Simulation summary

ordered Ge0.75Si0.25 (space group P-4m2) by DFT-PBEsol → volume 22 Å³ per atom
MnIn2TiO6 (space group P-6m2), -3% uniaxial strain along [11-20] by revPBE → largest spin moment on one atom 3.399 μB
MgHg2Te3 (space group I-4m2), -2.4% uniaxial strain along [110], other dimensions held by DFT-r2SCAN → energy relative to the unstrained cell 3.269 meV/atom, uniaxial stress, positive in tension -1.252 GPa
ordered Ba0.5Sr0.5HfO3 (space group Fm-3m), +3% biaxial strain in the (001) plane by HSE06@PBE → calculated band gap 5.2 eV
Sc8P3I3 (space group C2/m) by DFT-PBE → lowest optical phonon at the zone centre (negative if imaginary) 47.84 cm⁻¹
NbW2Mo3 (space group C2/m) by DFT-r2SCAN → volume 16 Å³ per atom
ordered In0.5Al0.5P (space group P-4m2) by DFT-PBEsol → density 3.719 g/cm³, mean distance to the nearest neighbour 2.420 Å, lattice constant a 4.007 Å, lattice constant c 5.666 Å, mean distance from the In site to its 4 nearest neighbours 2.527 Å
K4CdP2 (space group R-3m) by DFT-r2SCAN → lowest optical phonon at the zone centre (negative if imaginary) 52.24 cm⁻¹
Ca2Y2CAs2 (space group P-6m2) by DFT-PBE (remark: doubtful) → density of states within about 0.2 eV of the Fermi level 0.105 states/eV per atom
PtNiSi2 (space group Pmn2_1), +1.5% uniaxial strain along [010] by CHGNet 0.3.0 (machine-learned potential) → energy relative to the unstrained cell 0.796 meV/atom, uniaxial stress, positive in tension 1.081 GPa
Nb3WO8 (space group Immm), -1% uniaxial strain along [010] by DFT-PBEsol → density of states within about 0.4 eV of the Fermi level 0.462 states/eV per atom, energy relative to the unstrained cell 2.001 meV/atom, uniaxial stress, positive in tension -5.301 GPa
Na4TiP2O9 (space group Cmme), +1% uniaxial strain along [001] by DFT-PBEsol → volume 13 Å³ per atom
Ba2LaTaO6 (space group R-3) by RPBE → calculated smallest direct gap 3.825 eV
WRuIrCo (space group Pmmm) by MACE-MPA-0 (machine-learned potential) → volume 14 Å³ per atom
double perovskite Ba2CaOsO6, +0.5% biaxial strain in the (111) plane by DFT-PBEsol (remark: not the ground state) → density of states within about 0.2 eV of the Fermi level 0.520 states/eV per atom, spin polarisation near the Fermi level 63.51 %, largest spin moment on one atom 1.085 μB, energy relative to the unstrained cell 0.331 meV/atom, mean in-plane stress, positive in tension 0.947 GPa
BaPbSn2O6 (space group Amm2), +1.6% biaxial strain in the (001) plane, other dimensions held by DFT-PBE → energy relative to the unstrained cell 6.564 meV/atom, mean in-plane stress, positive in tension 4.594 GPa